compound, system, method, remark, reactive adsorption energy from the gas (negative if exothermic) [eV]
"InMe3 adsorbed on bare Ge(111), with adatoms and rest atoms (2×2)", "coverage 0.60 per nm², reacted: split into InC2H6 (on Ge) and CH3 (on Ge), 1 In-C bond opened", RPBE-D3//r2SCAN+rVV10, the same calculation in r2SCAN+rVV10 missed its lab check; other products may be lower, -1.65
"SiH2Cl2 on the α-Al2O3(0001) facet, hydroxylated with 5.1 terminal and 5.1 bridging OH per nm²", "coverage 0.73 per nm², reacted: split into SiOH3Cl (with OH from the surface, unbound) and Cl (on Al), 1 Si-Cl bond opened", rev-vdW-DF2//r2SCAN+rVV10, not checked against measurements; other products may be lower, -1.12
"acetic acid adsorbed on hydroxylated monoclinic ZrO2(001), with 7.5 bridging OH per nm²", "coverage 0.93 per nm², reacted: split into C2H3O2 (on Zr) and H (on O), 1 O-H bond opened", rev-vdW-DF2//r2SCAN+rVV10, not checked against measurements; other products may be lower, -1.39
"Cl2 adsorbed on Si0.5Ge0.5(100), with OH on each dimer's Si and H on its Ge, on alternate sides of the row", "coverage 0.82 per nm², reacted: split into Cl (on Ge) and Cl (on Si), 1 Cl-Cl bond opened", RPBE-D3//r2SCAN+rVV10, not checked against measurements; one random arrangement of the alloy; other products may be lower, -3.48
BCl3 on GaN(10-10) with every top Ga capped by one OH and every top N capped by one H, "coverage 1.01 per nm², reacted: split into BOHCl2 (with OH from the surface, unbound) and Cl (on Ga), 1 B-Cl bond opened", ωB97M-V//r2SCAN+rVV10, not checked against measurements; other products may be lower, -1.92
CF2=CF-CF=CF2 adsorbed on pristine Ta(110), "coverage 0.81 per nm², reacted: split into 4 × F (on Ta) and C4F2 (on Ta), 4 C-F bonds opened", rev-vdW-DF2, the same calculation in r2SCAN+rVV10 missed its lab check; other products may be lower, -14.11
MoO2Cl2/TiO2-terminated tetragonal SrTiO3(001) (clean), "coverage 0.83 per nm², reacted: split into MoO2 (on O and Ti) and 2 × Cl (on Ti), 2 Mo-Cl bonds opened", HSE06-D3//r2SCAN+rVV10, not checked against measurements; the real surface's reconstruction is left out; other products may be lower, -3.73
iPrOH adsorbed on bare monoclinic HfO2(001), "coverage 0.95 per nm², reacted: split into C3H7O (on Hf) and H (on O), 1 O-H bond opened", RPBE-D3//r2SCAN+rVV10, "the surface is metastable, as it has a lower form; other products may be lower", -2.43